melt-quenched amorphous InGaZnO$_{4}$ (quench rate 3 K/ps), O atom (bonded to 2 Ga and 2 Zn; to 1 In, 2 Ga and 1 Zn without the defect; 3.67 Å from the defect) at interstitial H (charge +1; as a hydroxyl; nearest metals In at 2.6 Å, Zn at 2.6 Å, In at 2.6 Å, Ga at 2.7 Å and Zn at 2.9 Å) by HSE06 on r2SCAN geometries (remark: such values missed their lab check; a learned potential made the glass; includes a lasting rearrangement of the glass) -> ¹⁷O quadrupole coupling C_Q (eQV_zz/h) 3.68 MHz
amorphous In-Ga-Zn oxide (In:Ga:Zn = 1:1:4), O atom (bonded to 3 Zn at 1.87 to 1.94 Å), defect-free, quenched sample 2 by r2SCAN with semicore states (remark: such values missed their lab check; a learned potential made the glass) -> ¹⁷O quadrupole coupling C_Q (eQV_zz/h) 4.26 MHz
amorphous indium gallium oxide with an atomic In:Ga ratio of 1:1, O atom (bonded to 1 In and 2 Ga; 2.47 Å from the defect) at interstitial H (charge +1; as a hydroxyl; nearest metals Ga at 2.4 Å, In at 2.6 Å, Ga at 2.9 Å, In at 3.0 Å and In at 3.2 Å) by HSE06 on r2SCAN geometries (remark: such values missed their lab check; a learned potential made the glass) -> ¹⁷O quadrupole coupling C_Q (eQV_zz/h) 4.70 MHz
amorphous InGaZnO_x (In/Ga/Zn molar ratio 2/1/1), O atom (bonded to 4 In; 2.61 Å from the defect) at an O vacancy holding one H (charge -1; as H on metal; the missing O was bonded to 3 In and 1 Ga; nearest metals In at 1.8 Å, In at 2.4 Å, Ga at 2.6 Å, In at 3.5 Å and In at 3.6 Å) by HSE06 on r2SCAN geometries (remark: such values missed their lab check; a learned potential made the glass; it may ionize in a larger cell; metals trap two of the electrons, and in HSE06 such forms are almost never as stable as charge +1; includes a lasting rearrangement of the glass) -> ¹⁷O quadrupole coupling C_Q (eQV_zz/h) 2.98 MHz
amorphous gallium zinc oxide with an atomic Ga:Zn ratio of 1:2, O atom (bonded to 1 Ga and 3 Zn; 2.94 Å from the defect) at an O vacancy holding one H (charge +1; as H on metal; the missing O was bonded to 2 Ga and 1 Zn; nearest metals Ga at 1.7 Å, Zn at 2.9 Å, Ga at 3.0 Å, Zn at 3.4 Å and Zn at 3.4 Å) by LAK on r2SCAN geometries (remark: such values missed their lab check; a learned potential made the glass) -> ¹⁷O quadrupole coupling C_Q (eQV_zz/h) 2.71 MHz
amorphous In$_{2}$O$_{3}$, O atom (bonded to 4 In at 2.11 to 2.21 Å) (the higher in coupling of 2 such), defect-free, quenched sample 2 by HSE06 on r2SCAN geometries (remark: such values missed their lab check; a learned potential made the glass) -> ¹⁷O quadrupole coupling C_Q (eQV_zz/h) 2.10 MHz
amorphous InGaZnO_x (In/Ga/Zn molar ratio 2/2/1), O atom (bonded to 1 In and 2 Ga; 1.61 Å from the defect) at interstitial H (charge +1; as a hydroxyl; nearest metals Ga at 2.3 Å, Ga at 2.5 Å, Ga at 2.6 Å, In at 2.7 Å and In at 3.5 Å) by LAK on r2SCAN geometries (remark: such values missed their lab check; a learned potential made the glass; includes a lasting rearrangement of the glass; the sign means little, as η is near 1) -> ¹⁷O quadrupole coupling C_Q (eQV_zz/h) 2.92 MHz
amorphous InGaZnO_x (In/Ga/Zn molar ratio 5/1/6), O atom (bonded to 3 In and 1 Ga; 3.23 Å from the defect) at an O vacancy holding one H (charge +1; as H on metal; the missing O was bonded to 2 In and 2 Zn; nearest metals Zn at 2.0 Å, In at 2.2 Å, Zn at 2.2 Å, In at 2.3 Å and Ga at 3.7 Å) by HSE06 on r2SCAN geometries (remark: such values missed their lab check; a learned potential made the glass) -> ¹⁷O quadrupole coupling C_Q (eQV_zz/h) 2.93 MHz
amorphous InGaZnO_x (In/Ga/Zn molar ratio 1/1/2), O atom (bonded to 1 In, 1 Ga and 2 Zn; 3.45 Å from the defect) at interstitial H (charge -1; as a hydroxyl; nearest metals Zn at 2.4 Å, Zn at 2.5 Å, In at 2.7 Å, Zn at 2.8 Å and Zn at 3.3 Å) by LAK on r2SCAN geometries (remark: such values missed their lab check; a learned potential made the glass; metals trap two of the electrons, and in HSE06 such forms are almost never as stable as charge +1; includes a lasting rearrangement of the glass) -> ¹⁷O quadrupole coupling C_Q (eQV_zz/h) 2.68 MHz
amorphous indium gallium oxide with an atomic In:Ga ratio of 1:5, O atom (bonded to 2 In and 1 Ga; 2.81 Å from the defect) at an O vacancy holding one H (charge -1; as H on metal; the missing O was bonded to 1 In and 3 Ga; nearest metals Ga at 1.5 Å, Ga at 2.1 Å, Ga at 2.1 Å, In at 2.3 Å and In at 3.5 Å) by HSE06 on r2SCAN geometries (remark: such values missed their lab check; a learned potential made the glass; metals trap two of the electrons, and in HSE06 such forms are almost never as stable as charge +1) -> ¹⁷O quadrupole coupling C_Q (eQV_zz/h) 5.13 MHz
amorphous In-Zn oxide (In:Zn = 1:1), O atom (bonded to 2 In and 2 Zn at 1.93 to 2.37 Å), defect-free, quenched sample 3 by LAK on r2SCAN geometries (remark: such values missed their lab check; a learned potential made the glass) -> ¹⁷O quadrupole coupling C_Q (eQV_zz/h) -1.52 MHz
amorphous InGaZnO_x (In/Ga/Zn molar ratio 1/3/2), O atom (bonded to 2 Ga and 1 Zn; 2.07 Å from the defect) at interstitial H (charge +1; as a hydroxyl; nearest metals Ga at 2.3 Å, Zn at 2.4 Å, Zn at 2.7 Å, Zn at 2.7 Å and Ga at 3.2 Å) by DFT (r2SCAN) (remark: such values missed their lab check; a learned potential made the glass) -> ¹⁷O quadrupole coupling C_Q (eQV_zz/h) 5.34 MHz, quadrupole asymmetry parameter η 0.70
amorphous InGaZnO_x (In/Ga/Zn molar ratio 4/1/1), O atom (bonded to 4 In at 2.11 to 2.33 Å), defect-free, quenched sample 3 by DFT (r2SCAN) (remark: such values missed their lab check; a learned potential made the glass) -> ¹⁷O quadrupole coupling C_Q (eQV_zz/h) -1.78 MHz, quadrupole asymmetry parameter η 0.60
amorphous InGaZnO_x (In/Ga/Zn molar ratio 1/4/1), O atom (bonded to 1 Ga and 2 Zn at 1.82 to 2.02 Å), defect-free, quenched sample 2 by DFT (r2SCAN) (remark: such values missed their lab check; a learned potential made the glass) -> ¹⁷O quadrupole coupling C_Q (eQV_zz/h) 4.38 MHz, quadrupole asymmetry parameter η 0.13
amorphous In-Ga-Zn oxide (In:Ga:Zn = 2:1:2), O atom (bonded to 2 Ga and 1 Zn at 1.79 to 1.99 Å), defect-free, quenched sample 4 by LAK on r2SCAN geometries (remark: such values missed their lab check; a learned potential made the glass) -> ¹⁷O quadrupole coupling C_Q (eQV_zz/h) -4.35 MHz
amorphous InGaZnO_x (In/Ga/Zn molar ratio 1/3/6), O atom (bonded to 1 Ga and 2 Zn; 3.16 Å from the defect) at an O vacancy (charge 0; the missing O was bonded to 1 Ga and 3 Zn; nearest metals Zn at 2.1 Å, Zn at 2.1 Å, Zn at 2.5 Å, Ga at 2.6 Å and Ga at 3.1 Å) by DFT (r2SCAN) (remark: such values missed their lab check; a learned potential made the glass) -> ¹⁷O quadrupole coupling C_Q (eQV_zz/h) 5.78 MHz, quadrupole asymmetry parameter η 0.45
amorphous InGaZnO_x (In/Ga/Zn molar ratio 5/1/3), O atom (bonded to 3 In at 2.11 to 2.16 Å), defect-free, quenched sample 1 by LAK on r2SCAN geometries (remark: such values missed their lab check; a learned potential made the glass) -> ¹⁷O quadrupole coupling C_Q (eQV_zz/h) 2.03 MHz